First-principles data

* delafossite CuScO2 (No. 166): r2SCAN r2SCAN electronic dielectric constant 5.51
* CsInSBr2 (Cmce): r2SCAN+rVV10 computed direct gap Eg^dir 3.13 eV
* CaMn5As4 (C2/m): r2SCAN total magnetic moment per atom 0.00 μB/atom
* Ca4LaO(BO3)3 (Cm): r2SCAN formation energy per atom -3.21 eV/atom
* Fr4CdP2 (No. 166), start: r²SCAN: G₀W₀@r2SCAN minimum direct band gap Eg (G0W0 on r2SCAN) 1.44 eV, energy difference between the lowest direct and fundamental quasiparticle gaps (G₀W₀, r²SCAN starting point) 0.34 eV
* BaAu4Ge12 (Im-3): a learned potential, quasi-harmonic to first order, on a structure that the potential relaxed and DFT didn't mean linear thermal expansivity at room temperature calculated with a machine-learned force field (MLFF) 10.8 10⁻⁶/K, linear thermal expansivity α averaged over 300–1000 K with a machine-learned force field 11.2 10⁻⁶/K, mean Grüneisen constant at room temperature using a machine-learned force field 1.58, thermal pressure coefficient at room temperature from a machine-learning potential 3.12 MPa/K, a-axis CTE at room temperature (MLIP) 10.8 10⁻⁶/K, αb (300 K, MLIP) 10.8 10⁻⁶/K
* CsBr2Cl (No. 62): an independent-particle absorption spectrum (r2SCAN+rVV10, shifted to HSE06's gap) Δn at 589 nm 0.726, refractive index at a wavelength of 589 nm 2.07, computed absorption onset relative to the band gap 0.06 eV
* Sr2MgWN4 (I-4): r2SCAN with independent particles and HSE06's gap, where absorption reaches 1 per μm (remark: by direct transitions alone, 0.05 eV above the indirect gap) photon energy at which the absorption coefficient reaches 1 μm⁻¹ 3.79 eV